Computed values

Li2US3 (space group C2/m), neutral Li vacancy (site 2 of 3), 36-atom cell by PBEsol -> M_tot per cell 11 μB, maximum local spin moment 1.686 μB
Rb5AgAs2 (space group R-3m, No. 166), (11-20) facet, thickness t = 8.9 Å by HSE06 -> computed Eg^dir 0.252 eV